According to r2SCAN+rVV10, Hg2Tl6Te3 (space group P-1) has a reflectance (450 nm) of 58 %, a reflectance (550 nm) of 55 %, a reflectance (633 nm) of 55 % and a reflectance (650 nm) of 55 %.

At the r²SCAN level, SrPt3As (space group P4mm) shows a reflectance (450 nm) of 54 %, a reflectance (550 nm) of 58 %, a reflectance (633 nm) of 60 % and a reflectance (650 nm) of 61 %.

At the r²SCAN level, Ta5Cr4Rh (space group P4/mmm) shows a reflectance (450 nm) of 55 %, a reflectance (550 nm) of 56 %, a reflectance (633 nm) of 54 % and a reflectance (650 nm) of 54 %.

According to r²SCAN, ScPd3In2 (space group P-3m1) has a reflectance (450 nm) of 40 %, a reflectance (550 nm) of 45 %, a reflectance (633 nm) of 47 % and a reflectance (650 nm) of 50 %.